Simulation summary

V_Ga near the Al2O3/In0.5Ga0.5As(001) interface with As termination, 2.4 Å into the In0.5Ga0.5As from interface 2, the lower As-terminated (001) face of In0.5Ga0.5As against Al2O3, at a site bonded to 4 As
functional: TASK
remark: one site in one model; the defect moves or rebonds away from this site; not converged with the cell's size; the same calculation in HSE06 missed its lab check
thermodynamic charge-state transition energy (+1/-1) from the valence band top of In0.5Ga0.5As: 0.73 eV
thermodynamic charge-state transition energy (-1/-3) from the valence band top of In0.5Ga0.5As: 0.80 eV